With DD-PBE0 + transition-state theory with r²SCAN prefactors, we obtain for oxygen vacancy in low-density amorphous InGaZnO4 (5.24 g/cm³) (168-atom sample no. 8) (remark: a learned potential made the glass; not checked against measurements) a log10 D_eff [cm²/s] (T = 100 °C, EF = CBM, trapping at q = 0) of -36.4, a log10 D_eff [cm²/s] (T = 200 °C, EF = CBM, trapping at q = 0) of -28.9, a log10 D_eff [cm²/s] (T = 300 °C, EF = CBM, trapping at q = 0) of -24.0 and a log10 D_eff [cm²/s] (T = 400 °C, EF = CBM, trapping at q = 0) of -20.5.
Calculations on the Si-C pair (Si_Hf–C_O) in baddeleyite-type hafnium dioxide (charge +1, spin 1/2, on the O site with 4 Hf at a mean 2.20 Å, about C1 symmetry) with HSE06 (remark: this charge is never the stable one) yield a total carbon spin population of 0.73 electrons, a total hafnium spin population of 0.03 electrons, a total oxygen spin population of 0.21 electrons and a total silicon spin population of 0.02 electrons.
Calculations on Nb at the Zr position (Nb_Zr) in zirconium oxide (ZrO2) (P42/nmc) with DD-RSH-CAM (remark: this method missed its lab check) yield a most positive stable charge state of 1 e and a lowest stable charge state of -1 e.
With transition-state theory on r²SCAN+rVV10, we obtain for the etch step (*N)2(*NH)Si(CH3) + HF(g) → (*N)2SiF(CH3)···*NH2 (HF adding across the Si-N back bond (to *NH)) on (0001) surface of β-Si3N4 terminated by NH2 (6.0 nm⁻²) and NH (6.0 nm⁻²) (1.50 nm² cell) (remark: this method missed its lab check on barriers; a higher saddle may lie on the way) a log10 of the reaction rate per free site in s⁻¹ from the gas phase at 1 Torr and 250 °C of -4.3, a log10 of the reaction rate per free site in s⁻¹ from the gas phase at 1 Torr and 600 °C of -1.6, a log10 of the elementary-step rate constant in s⁻¹ from the adsorbed state at T = 25 °C of -12.2, a log10 of the elementary-step rate constant in s⁻¹ from the adsorbed state at T = 250 °C of -1.6 and a log10 of the elementary-step rate constant in s⁻¹ from the adsorbed state at T = 600 °C of 4.0.
With CCSD(T)//ωB97X-D3(BJ), we obtain for the gas-phase dissociative electron attachment e⁻ + HfCp(OH) → HfCp + OH⁻ (remark: not checked against measurements; spin-contaminated) a thermodynamic threshold energy at 0 K of 3.86 eV.
Calculations on thin melt-and-quench TiN overlayer on the (110) surface of CsCl-type RuAl (layer of 44 atoms per nm², mean of 2 samples, 101 Å² surface cell) with LAK + Boltzmann transport (remark: the same calculation in r2SCAN missed its lab check on pure metals; a learned potential made the layer; so thin a layer can crystallize, which makes the result depend on the cell) yield a non-specularity 1 − p of electron scattering (0 if specular) of 0.586, a (ρ_film − ρ0)·t/2 for a thick film with two identical surfaces, averaged over current directions of 6.42 μΩ cm nm, a thickness-normalized surface resistivity contribution, Δρ·t per surface, thick film, [001] current direction of 2.79 μΩ cm nm and a thickness-normalized surface resistivity contribution, Δρ·t per surface, thick film, [1-10] current direction of 10.06 μΩ cm nm.
With HSE06, we obtain for C at the N position (C_N) in 2H-aluminum nitride (remark: a charge may not be stable; an unsure finite-size correction; the host's gap may be too narrow; not checked against measurements) a transition level (5+/4+) above Ev of 0.17 eV and a transition level (5+/4+) below Ec of 5.42 eV.
With rev-vdW-DF2//r²SCAN+rVV10, we obtain for the reaction Ru(acac)2(CO)2 → C12H13O6Ru* + H* (by C-H scission; Ru(acac)2(CO)2 = bis(acetylacetonato)dicarbonylruthenium) on Ru (0001), bare (1.57 nm² cell) (remark: r2SCAN+rVV10 missed its lab check on barriers; the adsorbed molecule has a nearly broken bond) an activation energy from the adsorbed state of 0.78 eV.
Calculations on an O₂Si≡Si• centre near the SiO2/Si(001) interface, model 2 (0.9 Å into the amorphous SiO2 from interface 1, total charge 0, reaction: Si• + H2 → Si-H + H) with HISS (remark: one path at one site in one model; an end point may not be fully relaxed; the same calculation in HSE06 missed its lab check) yield an energy change from the isolated neutral dangling bond and gaseous H2 to the initial state of -0.01 eV, an ETS − E(DB⁰) − E(H2, gas) of 0.81 eV, an EFS relative to neutral DB + H2(g) of 0.72 eV and an asymptotic reaction energy (separated reactants to separated products) of 0.71 eV.
With HSE06, we obtain for Na at an interstitial site (Na_i) in α-quartz silicon dioxide (net spin 1 μB at charge 0 and 0 μB at charge -1, in a metastable form at charge 0) (remark: one charge is never the lowest (negative U)) a ΔQ (0/-1) of 8.02 amu^½ Å and a maximum atomic displacement between charge states 0 and -1 of 0.59 Å.
Calculations on gaseous SnH2Br (name: bromodihydridotin) with ωB97M-V without VV10//ωB97X-D3(BJ) (remark: not checked against measurements) yield a static isotropic electronic polarizability α_iso of 9.93 Å3.
With PBE0-D3(BJ)//ωB97X-D3(BJ), we obtain for the gas-phase dissociation GeMe3(SiH3) → GeMe3 + SiH3 (remark: not checked against measurements) a 0 K bond dissociation energy of 3.08 eV.
Calculations on a free pair of neutral magnesium and iodine atoms (lowest electronic state found, spin-unrestricted) with scalar-relativistic r²SCAN yield a 2M_S at R = 0.2 Å of 1, a 2M_S at R = 0.25 Å of 1, a 2M_S at R = 0.3 Å of 1, a 2M_S at R = 0.35 Å of 1, a 2M_S at R = 0.4 Å of 3 and a 2M_S at R = 0.45 Å of 3.
Calculations on the band of the bend of NH bonded to Mo and Si (the lower in wavenumber of 2 such; one mode per cell) at the reacting site after the step N-H* + MoO2Cl2 → N-MoO2Cl* + HCl on NH2/H-terminated Si(100)-(2×1) (one of each per dimer, all NH2 on the same side of the dimer row) (1.2 nm² cell) with r²SCAN+rVV10 (remark: not checked against measurements; this method's intensities are noisy on Si and Ge, and weak ones by twofold or more; the product may have lower forms) yield an IIR per cell (E ⊥ surface) of 2.2 km/mol.
With ωB97M-V//ωB97X-D3(BJ), we obtain for the gas-phase oxidative addition IrCp + Si2H6 → Ir(SiH3)2Cp (remark: this method missed its lab check on transition metals' reaction enthalpies; strong spin-orbit coupling is left out) an enthalpy of reaction at 298 K of -346.9 kJ mol⁻¹, a ΔrG(100 °C, 1 bar) of -278.5 kJ mol⁻¹, a ΔrG(200 °C, 1 bar) of -259.5 kJ mol⁻¹, a ΔrG(300 °C, 1 bar) of -240.6 kJ mol⁻¹ and a ΔrG(400 °C, 1 bar) of -221.7 kJ mol⁻¹.
Calculations on Zn at an interstitial site (Zn_i) in alpha-molybdenum ditelluride (with the pure elements as reservoirs) with rev-vdW-DF2 with HSE06 band edges (remark: a lower state may be missing; not checked against measurements) yield an E_form (EF at midgap) of 1.29 eV and an equilibrium charge state for a mid-gap Fermi level of 1 e.
Calculations on thermal atomic layer deposition of Al3Ti from TiI4, followed by Al(CH3)3 and then H2, on the Al-terminated Al3Ti(110) surface (doses: 10 Pa for 2 s then 100 Pa for 10 s then 100 Pa for 10 s, with 5 s purges) with a mean-field microkinetic model on optB88-vdW//rev-vdW-DF2 (worse than guessing on published processes) (remark: this model missed its lab check; saturation is unsure, as dense layers rebuild the surface; no growth of Al3Ti, with solid TiC favoured; that may be false, as this functional puts deposition too far uphill) yield a net per-cycle Al growth at 100 °C of 0.00 atoms/nm² and a net per-cycle Ti growth at 100 °C of 0.00 atoms/nm².
Calculations on the gas-phase ion-pair formation e⁻ + TaO(OMe) → TaO⁻ + OCH3⁺ (rearranged) + e⁻ with ωB97M-V//ωB97X-D3(BJ) (remark: not checked against measurements; spin-contaminated) yield a thermodynamic threshold energy at 0 K of 10.93 eV.
With ωB97X-D3(BJ), we obtain for gaseous CH2=CHCN⁻ (doublet, anion of: acrylonitrile) (remark: more diffuse functions might bind the anion more; the ion is at best metastable) a ZPVE of 1.259 eV, a smallest harmonic wavenumber of 158 cm^-1 and a highest harmonic vibrational frequency of 3245 cm^-1.
Calculations on Sc on the Al site at the 180° domain boundary on the (21-30) plane in wurtzite AlN (an IDB* with a kink every 2½ cells, whose step moves those kinks, at +2% biaxial strain across the polar axis, charge 0, one defect per 82 Å² of wall) with LDA on r²SCAN+rVV10 geometries (remark: not checked against measurements) yield an easier-direction activation barrier for a domain-wall step across the defect of 0.608 eV, a barrier to the wall stepping through the defect in the less favorable direction of 0.615 eV, an overall energy barrier for the domain wall to pass the defect, easier direction of 0.917 eV, a highest overall energy barrier for domain-wall motion past the defect in the harder direction of 0.966 eV and a domain-wall motion barrier without the defect, for the same wall area of 0.779 eV.
With optB88-vdW//r²SCAN+rVV10, we obtain for the reaction Mo(MeCp)(CO)2(NO) → O* + C8H7MoNO2* (Mo(MeCp)(CO)2(NO) = dicarbonyl(methylcyclopentadienyl)(nitrosyl)molybdenum) at a full inhibitor layer of (dimethylamino)trimethylsilane (bound by SiMe3(NMe2) → SiC5H14N* + ½ H2; 2.0 per nm²), less one molecule per cell, on W (110), bare (1.48 nm² cell) (remark: not checked against measurements) a reaction energy from the separated reactants to the adsorbed products of -7.49 eV.
With RPBE, we obtain for P substituting for Al at the Σ3 (111)[1-10] symmetric tilt grain boundary in CsCl-type NiAl (one solute atom per 0.57 nm²) (remark: not checked against measurements) a minimum segregation energy over all sites, relative to a substitutional site in bulk NiAl (negative if bound) of -0.54 eV.
With r²SCAN+rVV10//rev-vdW-DF2, we obtain for CH3CHCHC adsorbed on the Al/Rh-terminated RhAl(110) surface (remark: the same calculation in rev-vdW-DF2 missed its lab check) a formation energy relative to CH4(g) and H2(g) of 4.66 eV.
Calculations on the H-H pair (H_i–H_i) in rutile titania (P42/mnm) (charge 0, spin 1, about C1 symmetry) with r²SCAN on HSE06 geometries yield a total hydrogen spin population of 0.00 electrons, a total oxygen spin population of 0.02 electrons and a total titanium spin population of 1.98 electrons.
With r2SCAN, we obtain for the O-O pair (O_i–O_i) in diamond-cubic germanium (at the measured lattice, charge 0, Cs symmetry, local vibrational mode: the 4th highest of 4, shared by the defect's O and O) a harmonic vibrational frequency of 493 cm^-1 and a harmonic frequency with ¹⁸O replacing ¹⁶O at both O sites of the defect of 474 cm^-1.
Calculations on the vacancy-N pair (V_O–N_O) in cubic yttrium(III) oxide (Ia-3) (charge -1, atom: Y with 1 N at 2.23 Å and 4 O at 2.28 to 2.37 Å, 2.2 Å from the defect) with PBEsol ΔSCF on r²SCAN geometries (remark: such values missed their lab check, which had only other elements) yield an Y 3d BE shift referenced to the same crystallographic site in the pristine host of -1.09 eV and an Y 3d binding energy minus its site-averaged value in the defect-free lattice of -1.01 eV.
With PBEsol, we obtain for Fe on a lattice site (Fe_Ti) in hcp titanium (remark: this method missed its lab check) a lowest eigenvalue of the elastic dipole tensor (positive for lattice expansion) of -7.3 eV, an intermediate eigenvalue of the elastic dipole tensor (positive for lattice expansion) of -6.7 eV and a largest principal value of the elastic dipole tensor (positive for lattice expansion) of -1.5 eV.
With PBE0-D3(BJ)//ωB97X-D3(BJ), we obtain for the gas-phase ion-pair formation e⁻ + RhMe → Rh⁺ + CH3⁻ + e⁻ (remark: not checked against measurements; a ground state's spin is unsure; an atom's spin-orbit lowering may be too small) a thermodynamic threshold energy at 0 K of 9.93 eV.
Calculations on the reaction Hf(NMe2)4 → Hf(NMe2)3* + NMe2* (dissociative adsorption) on bare Ir(111) (1.02 nm² cell) with r²SCAN+rVV10 (remark: not checked against measurements) yield an adsorption energy prior to reaction, negative for binding of -4.11 eV, a reaction energy from separated reactants to product of -3.57 eV and an E(product, best site found) − E(separated reactants) of -3.97 eV.
Calculations on a free pair of neutral argon and tantalum atoms (lowest electronic state found, relative to the separate atoms) with scalar-relativistic Hartree-Fock (remark: not checked against measurements; lacks spin-orbit coupling, which matters here) yield a pair potential V(r) at r = 2.8 Å of 0.492 eV, a pair potential V(r) at r = 3 Å of 0.384 eV, a pair potential V(r) at r = 3.25 Å of 0.246 eV and a pair potential V(r) at r = 3.5 Å of 0.154 eV.
Calculations on an O atom (bonded to 1 In and 3 Zn; 3.10 Å from the defect) at an O vacancy holding one H (charge +1; as H on metal; the missing O was bonded to 1 In and 3 Zn; nearest metals Zn at 1.9 Å, In at 1.9 Å, Zn at 2.1 Å, Zn at 2.6 Å and Zn at 3.3 Å) in amorphous In-Zn-O with In:Zn = 1:1 with HSE06 on r²SCAN geometries (remark: such values missed their lab check; a learned potential made the glass) yield a NQCC C_Q for ¹⁷O of -1.46 MHz.
Calculations on an isolated Ru adatom on Cu(110) with RPBE (remark: the same calculation in r2SCAN+rVV10 missed its lab check on metal adatoms; the adatom is metastable, as it's lower once it enters or rearranges the surface) yield an E_ads (vs. isolated atom, negative = bound) of -3.686 eV.